Compound & Case & Functional & Result \\
\hline
the product complex of the gas-phase abstraction MoO2Br2 + H → MoO2Br + HBr & doublet & ωB97X-D3(BJ) & distance between the Mo and Br atoms whose bond is broken in the reaction 2.63 angstrom; Mayer bond order (MBO) of the Mo–Br bond cleaved during the reaction 0.49; H-Br bond distance (bond that forms during the reaction) 1.44 angstrom; Mayer bond order of the new H–Br bond made by the reaction 0.90 \\
abstraction reaction MoBr$_4$ + SiH$_3$ → MoBr$_3$ + SiH$_3$Br in the gas phase & - & ωB97X-D3(BJ) & length of the reacting Mo–Br bond in the first reactant 2.36 angstrom; BO_Mayer(Mo–Br) of the reacting bond in reactant 1 1.17; Hirshfeld atomic charge on molybdenum in reactant 1 0.49 e \\
transition state for MoO$_2$Br$_2$ + SiF(OSiH$_3$)$_3$ → MoO$_2$BrF + SiBr(OSiH$_3$)$_3$ in the gas phase & singlet path; second reactant: a molecular model of a fluoride; surface modeled: silica & ωB97X-D3(BJ) & interatomic distance R(Mo-Br) of the cleaving bond 2.58 angstrom; Mayer bond index of the breaking Mo···Br bond 0.69; interatomic distance R(Si-F) of the cleaving bond 1.89 angstrom; Mayer bond index of the breaking Si···F bond 0.49; forming Mo–F bond length 2.14 angstrom; Mayer bond order of the incipient Mo···F bond 0.27 \\
gas-phase ligand-exchange TS for MoBr$_4$ + SiH$_2$Cl$_2$ → MoBr$_3$Cl + SiH$_2$BrCl & reaction path with spin multiplicity 3 & ωB97X-D3(BJ) & interatomic distance R(Mo-Br) of the cleaving bond 2.46 angstrom; Mayer bond index of the breaking Mo···Br bond 0.80; interatomic distance R(Si-Cl) of the cleaving bond 2.31 angstrom; Mayer bond index of the breaking Si···Cl bond 0.68; forming Mo–Cl bond length 2.50 angstrom; Mayer bond order of the incipient Mo···Cl bond 0.57 \\